Calculated properties

When SbSI (phase not stated) is measured, the formation enthalpy is -25.4 kcal/mol (vapour pressure measurement). When SbSI in Pnma is calculated with DFT-LDA (remark: doubtful: it includes the strain energy of another functional's geometry), the formation enthalpy is -0.74 eV atom⁻¹. We ran DFT-LDA on GaAlSb₂ in #160 (remark: doubtful: it includes the strain energy of another functional's geometry) and found that its formation enthalpy is -0.17 eV atom⁻¹.